{"formula": "hexagonal Mo3O4", "sg": "P63/m, #176", "xc": "DFT-r2SCAN", "modulus of elasticity in shear [GPa]": 91, "E [GPa]": 231}
{"formula": "triclinic HgSi2O5", "sg": "P-1, #2", "xc": "r²SCAN0", "computed smallest direct band-gap energy Eg,dir [eV]": 6.36, "D_calc [g/cm³]": 4.63, "signed distance to the hull of all other phases (positive above) [meV atom⁻¹]": 26}